DFT results

| formula | case | method | remark | q(EF = E_VBM), a-InGaZnO4 [e] | thermodynamically stable charge state for EF at the a-InGaZnO4 CBM [e] |
|---|---|---|---|---|---|
| N_i near the a-Al2O3/a-InGaZnO4 interface | 1.1 Å into the amorphous InGaZnO4 from interface 1, bonded to 1 Ga + 2 O at charge +3, bonded to 1 Al + 1 Ga + 1 O + 1 Zn at charge -1 | HISS | one site in one model; shallow levels aren't counted; a more oxidized form may be more stable | 3 | -1 |